Calculated properties

r²SCAN predicts that Hf3ZrFe4Cu2 (space group P1) has an average nearest-neighbor distance around Hf (CN = 15) of 2.956 Å.
SOGGA predicts that a (110)-oriented film of Al1 Cr4 (approximately 9 Å thick, {310} in cubic notation, with manganese replacing the outermost chromium) (remark: doubtful) has a density of electronic states g(E) within roughly 0.2 eV on either side of the Fermi level of 0.816 states/eV per atom, a spin polarisation near the Fermi level of 4.93 % and a maximum spin magnetic moment on a single atom of 3.176 Bohr magnetons.
r²SCAN+rVV10 gives a Pb atom occupying a Ti lattice site (PbTi) in F5 Sr1 Ti1 (space group C2/c, no. 15) (site fraction 1/4) a total spin moment per cell of 2 Bohr magnetons and a maximum spin magnetic moment on a single atom of 0.741 Bohr magnetons.
rMGGAC gives a (101)-oriented film of Ge1 Zr2 (≈10-Å-thick layer) a density of electronic states g(E) within roughly 0.2 eV on either side of the Fermi level of 0.627 states/eV per atom.
PET-MAD-S 1.6 (machine-learned potential) predicts that the (11-20) surface of Y2ZnGa3 (space group P3m1) (6.5 Å film) has a surface energy of 1.4 J/m2.
PET-OMAD-S (machine-learned potential) predicts that a neutral Y-on-Ag antisite in YPdAuAg (space group I-4m2) (32-atom cell, from the pure elements) has a formation energy E_f of 0.5 eV.
r²SCAN+D3(BJ) predicts that a two-dimensional structure of ordered InSe₀.₇₅S₀.₂₅ (space group P2/m, no. 10) (layer count 2) has a cleaving energy of 0.3 J/m2.
HSE predicts that a Ga atom occupying an In lattice site (GaIn) in delafossite CuInO₂ (space group R-3m, no. 166) (site fraction 1/7) (remark: doubtful: it includes the strain energy of another functional's geometry) has a substitution energy E_sub of -0.5 eV.
SevenNet-l3i5 (machine-learned potential) predicts that GdRuO4 (space group P21/c) (remark: not the ground state; without LO-TO splitting) has an ω_max(Γ) of 650 cm^-1.
r²SCAN predicts that a (010) slab of Ca3 Rh1 (space group Pnma, no. 62) (9.3 Å thick) has an average nearest-neighbor distance of 2.896 Å, a distance between the top and bottom atomic planes of the slab of 8.028 Å and a smallest interatomic separation of 2.878 Å.
r²SCAN+rVV10 gives a neutral S interstitial in Li2SnS3 (space group C2/c) (24-atom cell, from the pure elements) (remark: doubtful: it includes the strain energy of another functional's geometry) a formation energy E_f of 1.0 eV.
r²SCAN gives a (110) slab of Co1 Ge4 Mo1 (space group Pmc2₁, no. 26) (9.5 Å thick) a workfunction of 4.8 eV.
r²SCAN gives Cu2 Mo1 Nb3 Ni2 (space group P4mm, no. 99) a volume per atom of 14 A^3/atom.
HSE predicts that Ge2 Mg1 Sr1 Zn1 (space group I-4m2, no. 119) has a density of electronic states g(E) within roughly 0.2 eV on either side of the Fermi level of 0.196 states/eV per atom.
GGA-PBEsol gives a neutral Co-site vacancy (VCo) in Ca1 Co1 Ge2 Ni1 (space group I-4m2, no. 119) (25-atom supercell) a density of electronic states g(E) within roughly 0.4 eV on either side of the Fermi level of 0.625 states/eV per atom, a spin polarisation near the Fermi level of 0.92 %, a total spin moment per cell of 0.753 Bohr magnetons and a maximum spin magnetic moment on a single atom of 0.157 Bohr magnetons.
HSE gives a Bi atom occupying a Sn lattice site (BiSn) (site 2 of 2) in Mg1 Pb2 Sn3 Te6 (space group C2/m, no. 12) (11.1% Bi-doped) a theoretical width of the largest electronic gap close to E_F of 0.666 eV and a theoretical E_LUMO − E_HOMO of 0.000 eV.
r²SCAN predicts that an In atom occupying a Bi lattice site (InBi) in Bi2 Cu1 Y6 (space group P31m, no. 157) (site fraction 1/6) (remark: doubtful: two programs disagree under PBEsol) has a density of electronic states g(E) within roughly 0.4 eV on either side of the Fermi level of 0.690 states/eV per atom and a total spin moment per cell of 14.62 Bohr magnetons.
r²SCAN gives a (100) slab of Nb7 Ti1 (space group I4/mmm, no. 139) (6.9 Å thick) a surface energy of 2.2 J/m2.
HSE predicts that a Cu atom occupying a Ca lattice site (CuCa) in ilmenite-type CaSnO₃ (site fraction 1/8) (remark: doubtful: it includes the strain energy of another functional's geometry) has a substitution energy E_sub of 6.1 eV.
r²SCAN predicts that Ir4 Ni1 (space group C2/m, no. 12) has a density of electronic states g(E) within roughly 0.4 eV on either side of the Fermi level of 1.131 states/eV per atom.
r²SCAN predicts that V9 W4 (space group R-3m, no. 166) has a unit cell dimension a of 4.900 Å and a lattice parameter c of 26.49 Å.
HSEsol gives a (110) slab of Pt1 Ru1 (space group P4/nmm, no. 129) (3.8 Å thick) (remark: doubtful: it includes the strain energy of another functional's geometry) a surface energy of 2.9 J/m2.
PBEsol+SOC gives a (100) slab of O1 Se1 U1 (space group P4/nmm, no. 129) (5.7 Å thick) (remark: doubtful) a workfunction of 4.1 eV.
HSE predicts that an As atom occupying a Sn lattice site (AsSn) (site 2 of 4) in La3 Ru2 Sn7 (space group P2/m, no. 10) (site fraction 1/14) has a substitution energy E_sub of -0.4 eV.